DFT results

PtCu2 [P-3m1], +1.5% (0001) biaxial strain / EAM (force field) / softest optical mode frequency at q = 0 (negative if unstable): 73.87 cm^-1